Computed values

Crystal & Symmetry & System & Functional & Remark & top zone-centre optical mode [1/cm] \\
\hline
K2CaH3F & Immm & -1% biaxial strain in the (001) plane & PBEsol+D4 & without LO-TO splitting & 1344 \\
intermetallic Pd2Al & No. 139 & - & r2SCAN meta-GGA & without LO-TO splitting & 317 \\
Ga6Se5S & P3m1 & +0.8% uniaxial strain along [1-100] & PET-OMAD-S+D3(BJ) (machine-learned potential) & without LO-TO splitting & 326 \\
HfPt2Se6 (hafnium platinum selenide) & No. 148 & at the lattice parameters of HfPt2S6 & r²SCAN+D3(BJ) & without LO-TO splitting & 250 \\
behierite (BTaO4) & - & - & DFT (PBEsol) & without LO-TO splitting & 987 \\
intermetallic VMnAl & No. 107 & - & HISS & without LO-TO splitting & 448 \\
intermetallic TaPd2 & No. 63 & under biaxial strain of -0.8% in the (001) plane & DFT (PBEsol) & without LO-TO splitting & 226 \\
VTaCSe2 & No. 156 & - & HSE06+D3(BJ) & without LO-TO splitting & 632 \\